Computed values

## pyrite-type PdAs$_{2}$(001) surface, d$_{slab}$ = 11.9 Å
DFT (LDA) results
average nearest-neighbor distance ⟨d$_{NN}$⟩: 2.419 Å
film thickness t from the outermost nuclear positions: 9.957 Å
smallest interatomic separation: 2.392 Å

## body-centered tetragonal In(100) surface, d$_{slab}$ = 13.4 Å
DFT-PBEsol results
average nearest-neighbor distance ⟨d$_{NN}$⟩: 3.231 Å
film thickness t from the outermost nuclear positions: 11.59 Å
smallest interatomic separation: 3.226 Å

## FeCo5 in P-6m2, (11-20) surface, 7.4 Å film
DFT-PBEsol results
average nearest-neighbor distance ⟨d$_{NN}$⟩: 2.365 Å
film thickness t from the outermost nuclear positions: 6.159 Å
smallest interatomic separation: 2.347 Å

## PtSn$_{2}$S$_{4}$Se$_{2}$ in C2/m, #12, isolated sheet, 1-layer-thick film
PBE+D3(BJ) results
average nearest-neighbor distance ⟨d$_{NN}$⟩: 2.493 Å
distance between the outermost atomic planes: 3.028 Å
lattice parameter a: 3.686 Å
unit-cell parameter b: 19.04 Å

## HfO2 in Pbca, (001) surface, 15.3 Å film
DFT-PBE results
average nearest-neighbor distance ⟨d$_{NN}$⟩: 2.058 Å
film thickness t from the outermost nuclear positions: 14.42 Å
smallest interatomic separation: 1.957 Å

## NbTiC$_{2}$(110) surface in P4/mmm, #123, d$_{slab}$ = 6.6 Å
DFT-PBEsol results
average nearest-neighbor distance ⟨d$_{NN}$⟩: 2.130 Å
film thickness t from the outermost nuclear positions: 4.490 Å
smallest interatomic separation: 2.072 Å

## ScTaRu$_2$Si$_2$(100) in Pmn2$_1$, film 4.0 angstroms in thickness
DFT-PBE results
average nearest-neighbor distance ⟨d$_{NN}$⟩: 2.473 Å
film thickness t from the outermost nuclear positions: 2.637 Å
smallest interatomic separation: 2.352 Å

## NbSe$_{2}$ in P6$_{3}$/mmc, #194, isolated sheet, layer count 3
PBE+D3(BJ) results
average nearest-neighbor distance ⟨d$_{NN}$⟩: 2.596 Å
distance between the outermost atomic planes: 16.05 Å
mean interlayer distance: 6.335 Å

## L10 PtNi(110) surface in P4/mmm, #123, d$_{slab}$ = 13.3 Å
DFT-PBEsol results
average nearest-neighbor distance ⟨d$_{NN}$⟩: 2.576 Å
film thickness t from the outermost nuclear positions: 11.34 Å
smallest interatomic separation: 2.539 Å

## SnNb$_{3}$Se$_{6}$S$_{2}$, isolated sheet
DFT-PBEsol results
average nearest-neighbor distance ⟨d$_{NN}$⟩: 2.560 Å
distance between the outermost atomic planes: 3.187 Å
lattice parameter a: 7.220 Å
mean nearest-neighbour (NN) distance of sulfur for a coordination number of 3: 2.502 Å
mean nearest-neighbour (NN) distance of selenium for a coordination number of 3: 2.625 Å

## reidite (ZrSiO$_{4}$), (101) facet, d$_{slab}$ = 12.9 Å
DFT-PBEsol results
average nearest-neighbor distance ⟨d$_{NN}$⟩: 1.723 Å
film thickness t from the outermost nuclear positions: 12.24 Å
smallest interatomic separation: 1.607 Å

## InBi$_{2}$SbTe$_{6}$ in Pm, #6, isolated sheet, layer count 2
r2SCAN+D3(BJ) results
average nearest-neighbor distance ⟨d$_{NN}$⟩: 3.001 Å
distance between the outermost atomic planes: 17.81 Å
mean interlayer distance: 10.38 Å